Simulation summary

Task: estimate the PBEsol (partly with r2SCAN force constants) + T-matrix and Boltzmann transport result for lithium on the gallium site in GaN (defects of charge -2 at 1 × 10²⁰ cm⁻³, no scattering by free electrons or holes) (remark: the same calculation in r2SCAN missed its lab check on dopants that give free carriers; the defect's scattering is probably a little low).
Answer: lattice thermal conductivity at 300 K (perpendicular to c) 127 W/(m K) and lattice thermal conductivity at 300 K (along c) 122 W/(m K)

Task: estimate the r2SCAN + T-matrix and Boltzmann transport result for antimony on the gallium site in GaP (+2 charge state, excluding phonon scattering by free carriers) (remark: this method missed its lab check on dopants that give free carriers; the defect's scattering is probably a little low).
Answer: threshold defect concentration (lowering the lattice thermal conductivity at 300 K by 10%) 9.5e+18 cm⁻³ and threshold defect concentration (lowering the lattice thermal conductivity at 300 K by 50%) 1.4e+20 cm⁻³